First-principles data

TaRhSi (Pnma) by r²SCAN => formation energy per atom -0.89 eV per atom
Ba1 Ge1 Ni1 (#62) by r²SCAN => formation energy per atom -0.55 eV per atom
Nb2 Pd1 Se6 (#12) by PBEsol => formation energy per atom -0.73 eV per atom
Al1 N1 Pr3 (#221) by r²SCAN => formation energy per atom -0.84 eV per atom
Cu1 Gd1 Ir1 (#74) by r²SCAN => formation energy per atom -0.56 eV per atom
Ga1 In15 O40 Pb8 (#8) by r²SCAN => formation energy per atom -1.47 eV per atom
Cs1 Cu1 Se4 (#19) by r²SCAN => formation energy per atom -0.52 eV per atom
Ga19 Rh6 (#12) by r²SCAN => formation energy per atom -0.39 eV per atom
Au2 Hg1 Pd8 (#12) by r²SCAN => formation energy per atom -0.10 eV per atom
Rb4TlSbCl12 (P4/mmm) by r²SCAN+rVV10 => formation energy per atom -1.62 eV per atom
Li1 Rh2 Zn3 (#65) by r²SCAN+rVV10 => formation energy per atom -0.44 eV per atom
Ga10 O19 Si2 (#6) by r²SCAN => formation energy per atom -2.19 eV per atom
Na1 O7 V3 (#62) by r²SCAN => formation energy per atom -2.55 eV per atom
double perovskite La₂FeCrO₆ (#14) by HSE06 => formation energy per atom -2.88 eV per atom
La3 Pd5 Si1 (#74) by r²SCAN => formation energy per atom -0.92 eV per atom
Li5 Mn9 O20 Ti1 (#1) by r²SCAN+U => formation energy per atom -2.18 eV per atom
Hf15 Ir16 La8 Mg1 (#115) by r²SCAN => formation energy per atom -0.88 eV per atom
Ag1 Ca2 Cu1 (#38) by PBEsol => formation energy per atom -0.19 eV per atom
Ag2 Cd1 Ga2 S8 Zn3 (#1) by HSE06 => formation energy per atom -0.78 eV per atom
Fe1 Ga1 Sn1 (#107) by r²SCAN => formation energy per atom 0.27 eV per atom
CdZn2Te2S (Cmc21) by r²SCAN+rVV10 => formation energy per atom -0.63 eV per atom
Ag1 As2 Pb1 S5 Tl1 (#2) by r²SCAN+rVV10 => formation energy per atom -0.35 eV per atom
Hg1 S4 Si1 Zn1 (#82) by r²SCAN => formation energy per atom -0.67 eV per atom
B8O (Cm) by r²SCAN+rVV10 => formation energy per atom -0.57 eV per atom